Computed values

melt-quenched amorphous ZrAlO (atomic ratio Zr:Al:O = 18.2:18.2:63.6), Cu_i / hybrid DFT (HSE06) (remark: this method missed its lab check; a learned potential made the glass; often inside a band) / σ[ε_vert(+2→+3) − E_VBM] over sites 0.15 eV
Na3 Ni1 O9 Os2 [P-3m1] / r²SCAN+U / EFG asymmetry (Ni) 0.01 / Os-site Vzz -1.98 ×10²¹ V/m² / EFG asymmetry (Os) 0.02
Co3 Cu1 [R-3m] / r²SCAN+SOC / anisotropy constant K 0.097 MJ/m³ / MAE 0.0089 meV per magnetic atom / μ₀H_K 0.17 T / hardness parameter κ 0.25 / theoretical (BH)_max 171 kJ/m³
Au1 Co1 Cs2 I6 [Fmmm], Mössbauer hyperfine parameters of 197Au / r²SCAN+rVV10 / gold quadrupole splitting Δ -1.74 mm/s / Au-site Vzz -16.4 ×10²¹ V/m² / EFG asymmetry (Au) 0.12
AlInAs2(001) (P-4m2) [zincblende (100)] on CdSnAs2(100) (I-42d), fit 4 / r²SCAN+rVV10 with HSE06 band edges (remark: not checked against measurements) / valence band offset ΔEv (positive if lower in CdSnAs2) -0.30 eV
Al1 F6 Fr2 [Fm-3m] / DFT (r2SCAN) / net spin moment 0.00 μ_B/atom
Ti3Te4 [C2/m] / DFT (r2SCAN) / energy above the ground-state hull 0.0 meV/atom / electronic DOS g(EF) 0.63 per eV per atom / unrenormalised electronic heat capacity coefficient 10.36 mJ/(mol K²) / density ρ 6.09 g cm⁻³
C8H18MnN16O6 [P-1] / r²SCAN+SOC / anisotropy constant K 0.0018 MJ/m³ / MAE 0.0050 meV per magnetic atom
Au6 Ge2 In1 [C2/m] / DFT (r2SCAN) / EFG asymmetry (Ge) 0.03
Ba8Pd2PtAu [P2/m] / DFT (r2SCAN) / Au-site Vzz 10.3 ×10²¹ V/m² / EFG asymmetry (Au) 0.31 / magnitude of CQ(Au) 136 MHz / highest nuclear quadrupole resonance frequency of gold 69.0 MHz
Cu1 F3 [Im-3], 300 K / DFT (r2SCAN) / κL 8.0 W/m-K / lattice contribution to the thermal conductivity with 100 nm grains 6.3 W/m-K / phonon thermal diffusivity 2.8 mm²/s
C28H26N4S4 [P-1] / r²SCAN+rVV10 shifted to the HSE06 gap / real part of the complex refractive index at 589 nm 1.21